Formula, Case, Method, Remark, Result
the gas-phase dissociation Ir(EtCp)(C2H4)⁻ → Ir(EtCp)⁻ + C2H4, -, ωB97M-V//ωB97X-D3(BJ), not checked against measurements, dissociation energy at 0 K 2.73 eV
a-In-Zn-O (cation ratio In:Zn = 5:1), "O atom (bonded to 2 In and 1 Zn; to 3 In and 1 Zn without the defect; 3.99 Å from the defect) at an O vacancy holding one H (charge +1; as H on metal; the missing O was bonded to 4 In and 1 Zn; nearest metals Zn at 1.9 Å, In at 2.4 Å, In at 2.6 Å, In at 2.8 Å and In at 2.8 Å)", r2SCAN meta-GGA, "not checked against measurements; a learned potential made the glass; without the cell's charged background, about 0.2 eV higher per unit of positive charge; with the core hole its sign may differ", "initial-state O 1s binding energy relative to the average for oxygen in the defect-free film -0.97 eV; ΔE_B(O 1s, initial state) with respect to the same site in the defect-free cell -0.11 eV"
amorphous In-Ga-Zn oxide (In:Ga:Zn = 1:4:1), "H atom (neighbours Ga at 1.56 Å (which has 4 O); nearest O at 2.45 and 2.48 Å) at an O vacancy holding one H (charge -1; as H on metal; the missing O was bonded to 3 Ga; nearest metals Ga at 1.5 Å, Ga at 1.6 Å, Ga at 2.1 Å, Ga at 2.7 Å and Ga at 3.4 Å)", r2SCAN meta-GGA, "such values missed their lab check, which had only other elements; a learned potential made the glass; metals trap two of the electrons, and in HSE06 such forms are almost never as stable as charge +1", quadrupolar coupling C_Q(²H) 0.073 MHz; quadrupolar asymmetry parameter η_Q 0.11
gaseous InMe2(SH)⁻, "doublet, anion of: dimethyl(sulfanyl)indium", ωB97X-D3(BJ), -, ZPE 2.122 eV
low-cristobalite SiO2 (101) facet terminated by single silanols at 4.9/nm², "O atom (in a molecule with no bond to the surface; bonded to S; accepting 2 H bonds from O) of intact adsorbed MeSO3H, adsorbed at a surface density of 0.61 × 10¹⁴ per cm²", r2SCAN on r2SCAN+rVV10 geometries, -, "ground-state Bader charge of O -1.36 e; Bader charge on core-ionised O, counting the hole's positive charge -0.76 e; Bader electrons gained by the adsorbate upon core-hole creation (overestimates the charge transfer) 0.09"
HCOOH adsorbed on the Ru(0001) surface with 1.3 preadsorbed EtCp ligands per nm², lateral cell area: 1.59 nm², rev-vdW-DF2, -, Bader charge on the adsorbate (net) -0.12 e; work-function difference between the surface with and without the adsorbate -0.27 eV; ω_max of the adsorbate (harmonic) 2978 cm^-1
interface between bcc Ta(110) and hcp Ru(0001), "intermixed interface with ~25% of atoms randomly swapped between its two planes, lowest-energy of 3 small models, bottom crystal first, 9:11 matched surface cells, up to 0.1% strain, close-packed rows mutually rotated by 5°", PBEsol + Landauer transport, "the same calculation in r2SCAN missed its lab check on sharp joins of pure metals; the mixing is imposed, and needn't be stable", resistance-area product 0.818 fΩ m²; average probability that an electron coming from the lower Ta is reflected 59.4 %; mean electron reflection probability for incidence from the upper Ru 57.5 %; Landauer conductance per unit area 0.7142 ×10¹⁵ S/m²
amorphous phase of In-Ga-Zn-O with 1:1:2 cation stoichiometry, "In atom (bonded to 5 O; to 6 O without the defect; 2.34 Å from the defect) at an O vacancy (charge 0; the missing O was bonded to 2 In and 2 Zn; nearest metals Zn at 1.7 Å, In at 1.7 Å, In at 2.3 Å, Zn at 3.0 Å and Ga at 3.5 Å)", r2SCAN meta-GGA, not checked against measurements; a learned potential made the glass; the structure isn't a minimum in HSE06; with the core hole its sign may differ, "initial-state In 1s binding energy relative to the average for indium in the defect-free film 0.74 eV; ΔE_B(In 1s, initial state) with respect to the same site in the defect-free cell 0.35 eV"